At the DFT (r2SCAN) level, H interstitial in amorphous In-Ge-O (In:Ge = 5:1) (155-atom sample no. 2) (remark: a learned potential made the glass; not checked against measurements) shows a mean energy over all O sites, relative to the most stable form found (charge +1) of 1.15 eV and a standard deviation of the energy over all O sites (charge +1) of 0.48 eV.
According to DFT (r2SCAN), H interstitial in amorphous In-Mg-O (In:Mg = 5:1) (145-atom sample no. 1) (remark: a learned potential made the glass; not checked against measurements) has a mean energy over all O sites, relative to the most stable form found (charge +1) of 0.92 eV and a standard deviation of the energy over all O sites (charge +1) of 0.37 eV.